HfBaN2 (I-42d)
functional: PBE
ΔHf: -1.26 eV atom⁻¹